First-principles data

* β-Si3N4(0001) with 6.0 NH2 and 6.0 NH per nm², band of the antisymmetric C-H stretch of CH3 bonded to Si (6 modes per cell) at the reacting site after the step N-H* + SiMe3Cl → N-SiMe3* + HCl, 1.5 nm² cell: r2SCAN+rVV10 (remark: the product may have lower forms) mean length of the stretching bonds 1.095 Å, Cartesian force constant between the bond's two atoms (along the bond) 29.9 eV/Å²